Computed values

Ag2HgSiTeS3 in Cm; r2SCAN+rVV10; volume: 23.7 Å³/atom
AgNiO$_3$ in #65, double counting: following, bands: r2scan, kelvin: 600; r2SCAN+DMFT at 600 K, paramagnetic; paramagnet's gap by DMFT: 0.0 eV; mass enhancement by DMFT: 1.10; electronic heat capacity coefficient γ by DMFT, per formula unit: 2.4 mJ/(mol K²); paramagnet's largest lasting local moment along one axis by DMFT: 0.04 μB; largest instantaneous local moment along one axis by DMFT: 1.19 μB
Sc$_3$RhB$_2$ in #47; r²SCAN (remark: the magnetic order is undecided); largest atomic moment: 0.70 μB; magnetisation: 0.00 T; size of the spin polarisation at Fermi level: 0.00 %; lead of parallel spins over the best other order: -3 meV per magnetic atom
Hg3Cd4Te6I2 in Cm; G0W0 with spin-orbit coupling; computed band gap: 1.71 eV
KBaAuTe in P4/nmm, (101) surface; r²SCAN; ionization energy: 3.95 eV
CuPdO2 in Pmmm; r²SCAN; largest atomic moment: 0.51 μB; magnetisation: 0.00 T; size of the spin polarisation at Fermi level: 0.00 %; lead of parallel spins over the best other order: -31.6 meV per magnetic atom
PdIn$_2$GeTe$_5$ in #194; r2SCAN+rVV10; volume: 33.1 Å³/atom
Pd$_2$S in #141; r2SCAN+rVV10; density: 8.22 g/cm³; energy above competing phases: 49 meV/atom; cohesive energy: 4.28 eV/atom; states at Fermi level: 0.25 per eV per atom